First-principles data

[HISS] O-site Cl dopant in amorphous InGaZnO (In/Ga/Zn = 2/1/2), Fermi level at the conduction band minimum, against ½Cl2 and ½O2 (remark: a learned potential made the glass; not checked against measurements): standard deviation of the formation energy over sites, charge state +1 = 0.38 eV
[DFT-PBEsol] α-cristobalite SiO2(101) with 4.9 single silanols per nm², band of the rock of CH2 bonded to C and Ru (mixed with the wag of CH2 bonded to C and Ru; one mode per cell) at the reacting site after the step O-H* + Ru(EtCp)(dmpd) → O-Ru(dmpd)* + EtCpH (dmpd = 2,4-dimethylpentadienyl), 1.6 nm² cell (remark: not checked against measurements; the product may have lower forms): surface-normal component of the infrared intensity per cell = 11 km/mol
[optB88-vdW//rev-vdW-DF2] elementary step CH3C(CH3)OH* + * → CH3C(CH2)OH* + H* on Pt(111) (remark: not checked against measurements): ΔE of reaction with adsorbates at infinite separation = -0.11 eV
[PW6B95-D3(BJ)//ωB97X-D3(BJ)] gas-phase protolysis TaH3Cp2 + CH3C(O)OH → TaH2(CH3C(O)O)Cp2 + H2 (remark: the same calculation in ωB97M-V missed its lab check on transition metals' reaction enthalpies): enthalpy of reaction at 298 K = -51.8 kJ/mol
[DFT-r2SCAN] 4H-silicon carbide, carbon self-interstitial next to an oxygen interstitial, 4H polytype, charge -1, Cs symmetry, local vibrational mode: the highest of 5 found about its light atoms, mainly a stretch of C-C: modal kinetic energy fraction (one C at 1.41 Å from the defect C) = 0.64, proportion of the vibrational mode's kinetic energy localised on the carbon of the defect = 0.33, fraction of the mode's kinetic energy on a nearby Si atom = 0.02, tilt of the defect C atom's oscillation direction away from the c-axis = 71 °
[RPBE at r²SCAN's lattice] wurtzite gallium nitride [P63mc], iron substituting for gallium next to phosphorus substituting for nitrogen, charge 0, C3v symmetry: ⟨d(P–Ga)⟩ over 3 Ga neighbors of the defect P = 2.217 Å
[DFT-PBEsol] bromellite (beryllium oxide), diffusion of interstitial sodium, path: the lowest for long-range travel within one plane, charge +1 (remark: not checked against measurements): E_mig = 0.47 eV, volume of migration, defined as +∂E_m/∂p = 0.1 Å^3, rate of change of the diffusion barrier with equibiaxial tensile strain in the (001) plane = 94 meV/%, slope of the hopping barrier versus tensile strain for uniaxial loading along [100] = 35 meV/%
[PBEsol on rescaled r²SCAN geometries] copper [Fm-3m], (111) cleavage through a layer of substitutional S on Cu sites, 18.09 S per nm² or 1 per primitive cell of the plane, neutral cell, cut between atomic planes 2.06 Å apart (remark: not checked against measurements): rigid ΔW_sep per S atom (doped minus pure crystal) = -0.66 eV, critical stress σ_c for rigid cleavage, estimated at the r²SCAN peak-stress opening = 11.6 GPa, peak traction change Δσ_max/σ_max,0 relative to the pure crystal (estimated at the r²SCAN peak opening) = -51.0 %
[ωB97X-D3(BJ)] gaseous CoCp(CO)(py)⁻, doublet, anion of: carbonyl(cyclopentadienyl)(pyridine)cobalt: zero-point energy = 4.840 eV
[r²SCAN on r²SCAN+rVV10 geometries] amorphous GeSe, one Ar atom, at one cell's lowest site, centred 2.75 Å from the nearest atom of the undisturbed glass, closest contact Ar to Ge 3.24 Å (remark: not checked against measurements; a learned potential made the glass): solution energy (relative to the free gas, negative if bound) = 0.53 eV
[PBEsol on HSE06 geometries] monoclinic zirconia [P21/c], carbon substituting for oxygen next to silicon substituting for zirconium, charge -1, spin 1/2, on the O site with 4 Zr at a mean 2.21 Å, about C1 symmetry, nucleus: Zr with 6 O at 2.07 to 2.31 Å and 1 C at 2.57 Å, 2.57 Å from the atom with the most spin (remark: this charge is never the stable one): e²qQ/h (⁹¹Zr) = -29.2 MHz, N↑ − N↓ in the atom's Voronoi cell = 0.017 electrons
[r²SCAN+rVV10 on rescaled r²SCAN geometries] zirconium diboride [P6/mmm], V_B–O complex, O next to 1 B (remark: not checked against measurements): ZPE-uncorrected E_bind(O_i–vacancy) with attraction taken as positive = 3.15 eV, O–vacancy binding energy (relative to interstitial O, positive for attraction, with r2SCAN ZPE correction) = 3.18 eV
[HISS + transition-state theory with r²SCAN prefactors] hydrogen interstitial defect in a-In-Ga-O, In/Ga = 1/5, 180-atom sample no. 2 (remark: a learned potential made the glass; the activation energy is too high, to judge by measurements): log10 of the diffusion pre-exponential factor D_0 in cm²/s, charge state +1, 100 to 400 °C = -2.2
[TASK on r²SCAN+rVV10 geometries] short-circuited TiN(111)/Al0.67Sc0.33N(0001)/TiN(111) capacitor with a wurtzite film and Ti-terminated electrodes, 8 cation planes thick, ordered alloy with zigzag chains of the rarer cation, rock-salt TiN strained to fit the film, abrupt single-domain model, with Hf in place of all the outermost cations at its top interface, at the bottom electrode (remark: the same calculation in r2SCAN+rVV10 missed its lab check; the electrode is strained by up to 5.6%; includes any change in the interface's bonding): ferroelectric modulation of the electron barrier height (polarisation away from minus towards the electrode) = -1.43 eV
[LAK on r²SCAN+rVV10 geometries] HfS2, P-3m1 phase, with 2.08% of Hf replaced by V (3.1 × 10^20 cm^-3), bulk layered crystal, periodic array of neutral dopants, at the undoped r2SCAN+rVV10 lattice, no spin-orbit coupling (remark: not checked against measurements; other states lie between the host-like edges): computed change in the gap between the host-like VBM and CBM on doping = 0.013 eV
[r²SCAN ΔSCF on r²SCAN+rVV10 geometries] pristine GaAs (110) facet, C atom (bonded to 3 H and Al; one of 2 alike) of intact adsorbed AlMe2(OiPr), coverage 0.74 per nm² (remark: its lab check passed, but had no case like this): C 1s core-level binding energy (CLBE, from the surface's pre-adsorption vacuum level, aligned to one measured peak) = 288.22 eV